{"formula": "NaC9H7O7", "sg": "P-1", "case": "-1.5% uniaxial strain along [001], other dimensions held", "xc": "TASK", "remark": "doubtful", "hole mass (harmonic mean over directions) [m_e]": 2.967}
{"formula": "monoclinic TlInCl6", "sg": "#5", "case": "biaxially strained by -3.6% in the (001) plane", "xc": "r²SCAN+D3(BJ)", "energy relative to the unstrained cell [meV/atom]": 13.42, "mean in-plane stress, positive in tension [GPa]": -2.163}
{"formula": "Ba4Sn3Ge9", "sg": "Cm", "case": "-1.6% uniaxial strain along [001]", "xc": "DFT (r2SCAN)", "longest distance from Ba to its first shell of neighbours [Å]": 4.302, "mean transverse strain [%]": 0.469}
{"formula": "trigonal ordered Cs0.5K2.5As", "sg": "#156", "case": "in the unit cell of CsK5P2", "xc": "revPBE0", "calculated smallest direct gap [eV]": 1.572}
{"formula": "tetragonal Ag3CuAl4Te8", "sg": "#81", "xc": "PET-OMat-S+D3(BJ) (machine-learned potential)", "formation energy [eV/atom]": -0.3}
{"formula": "tetragonal Mn2NiZnC", "sg": "#123", "xc": "DFT (PBEsol)", "elastic constant C13 [GPa]": 105.3, "elastic constant C33 [GPa]": 384.6, "elastic constant C44 [GPa]": 76.85, "largest spin moment on one atom [μB]": 2.045, "magnetocrystalline anisotropy (positive for an easy axis) [meV/atom]": 0.244, "magnetocrystalline anisotropy per volume (positive for an easy axis) [MJ/m³]": 3.634}
{"formula": "hexagonal TaNi7", "sg": "#187", "xc": "SCAN", "remark": "doubtful: the average over energy may be far from the value at the Fermi level itself, and can even change the other way", "density of states within about 0.2 eV of the Fermi level [states/eV per atom]": 1.403}
{"formula": "tetragonal Sb2GeTe4", "sg": "#119", "observed": "Sb2GeTe4 (phase not stated): formation enthalpy = -92 kJ/mol, or -0.136 eV/atom", "xc": "PET-MAD-S 1.6 (machine-learned potential)", "formation energy [eV/atom]": 0.0}
{"formula": "A15 Cr3Pt", "sg": "Pm-3n", "xc": "r²SCAN+rVV10", "density of states within about 0.2 eV of the Fermi level [states/eV per atom]": 1.404}
{"formula": "orthorhombic Sc6S2OSe6", "sg": "#44", "xc": "HLE16", "remark": "doubtful", "hole mass (harmonic mean over directions) [m_e]": 7.222}
{"formula": "monoclinic ordered SnS0.5Se1.5", "sg": "#8", "xc": "HSE06+D3(BJ)", "calculated smallest direct gap [eV]": 2.605}
{"formula": "monoclinic C4H10Cl2N10Zn", "sg": "#15", "case": "at p = 16 GPa", "xc": "rVV10", "calculated band gap [eV]": 4.0}
{"formula": "C6H12N2O4Sn", "sg": "C2/c", "xc": "HISS+SOC", "calculated smallest direct gap [eV]": 5.704}
{"formula": "Hf3CrAl2C2", "sg": "P3m1", "xc": "DFT (r2SCAN)", "remark": "doubtful: a missing or small moment may come from starting with too little spin, or none", "formation energy [eV/atom]": -0.6}
{"formula": "orthorhombic ZrV2N", "sg": "#65", "xc": "DFT (r2SCAN)", "remark": "without LO-TO splitting", "highest zone-center phonon frequency [cm-1]": 624}
{"formula": "tetragonal LiLuO2", "sg": "#141", "case": "+1.5% biaxial (110) strain at constant perpendicular cell length", "xc": "TASK", "mean electron effective mass [m_e]": 0.48}
{"formula": "monoclinic ordered Sn0.375Ge0.625Te", "sg": "#8", "xc": "hybrid DFT (HSE06)", "calculated smallest direct gap [eV]": 0.289}
{"formula": "rhombohedral Ti3Nb3Pd2", "sg": "#155", "xc": "DFT (r2SCAN)", "volume [Å³/atom]": 17}
{"formula": "trigonal Ir3Si2", "sg": "#164", "case": "biaxially strained by +1% in the (0001) plane", "xc": "vdW-DF3-opt1", "volume [Å³/atom]": 14}
{"formula": "monoclinic MoIrNi", "sg": "#11", "case": "-1.5% biaxial (001) strain at constant perpendicular cell length", "xc": "hybrid DFT (HSE06)", "density of states within about 0.2 eV of the Fermi level [states/eV per atom]": 0.526, "energy relative to the unstrained cell [meV/atom]": 13.02, "mean in-plane stress, positive in tension [GPa]": -10.89}
{"formula": "trigonal CsGeBiCl6", "sg": "#149", "case": "in the unit cell of CsGeBiBr6", "xc": "HISS", "calculated band gap [eV]": 4.3}
{"formula": "CaGeTe2", "sg": "Fd-3m", "xc": "DFT (r2SCAN)", "volume [Å³/atom]": 30}
{"formula": "ZrNiSi", "sg": "Pnma", "xc": "DFT (PBEsol)", "calculated band gap [eV]": 0.0}
{"formula": "orthorhombic CaGe2Te3", "sg": "#71", "xc": "hybrid DFT (HSE06)", "calculated smallest direct gap [eV]": 1.247, "hole mass (harmonic mean over directions) [m_e]": 0.121}